{"compound": "In6GaPAs6", "space_group": "Imm2", "system": "+1.2% shear strain between [010] and [001]", "method": "SevenNet-0+D3(BJ) (machine-learned potential)", "strain-induced change in total energy [meV per atom]": 0.275, "τ [GPa]": 0.270}